Computed values

Q: What does SOGGA give for TiWSi2O8 (space group Imm2) (remark: doubtful: the cell and its end members may not have kept one structure)?
A: The energy of mixing from WSiO4 and TiSiO4 in the I41md structure is -6.867 meV/atom.